Simulation summary

Mn3B4 (space group Immm) was studied in r2SCAN meta-GGA, where its E_form equals -0.4 eV atom⁻¹. When it is measured, the formation enthalpy is -236.4 kJ/mol (orthorhombic, 298 K).